Simulation summary

| compound | system | functional | remark | EDW (shear wall, FK model) [eV/nm] | line energy of a tensile domain wall in the Frenkel-Kontorova model [eV/nm] | tensile DW width (FK model) [nm] |
|---|---|---|---|---|---|---|
| AP-stacked bilayer PtSe2 along the sliding path from AbC AcB to AbC BaC | under +2% biaxial strain, stacking listed bottom to top, anions in uppercase | LDA | not checked against measurements | 1.072 | 1.720 | 4.09 |